{"compound": "amorphous SiO2 surface at a coverage of 4.1 F atoms per nm²", "system": "N atom (bonded to 2 C and Hf, and to Si of the surface) of intact adsorbed Hf(NEtMe)4, surface concentration Γ = 0.69 nm⁻²", "method": "r2SCAN ΔSCF on r2SCAN+rVV10 geometries", "remark": "not checked against measurements; one small patch, and a learned potential made the glass; the surface is metastable, as it has a lower form", "N 1s core-level shift relative to N bonded to 2 C and one Hf in gas-phase Hf(NEtMe)4 [eV]": 1.98, "initial-state N 1s CLS (ref. N bound to 2 C and Hf in TEMAH gas) [eV]": 2.44, "final-state contribution to the N 1s core-level shift relative to N bonded to 2 C and Hf in gas-phase Hf(NEtMe)4 [eV]": -0.46}
{"compound": "monoclinic hafnia", "space_group": "#14", "system": "Li–Ti defect pair (Li_i–Ti_Hf), total magnetic moment 0 μB for q = +1 and 1 μB for q = 0", "method": "HISS", "remark": "such values missed their lab check", "FWHM at 0 K of the luminescence from electron capture by a centre of charge +1 [eV]": 0.59}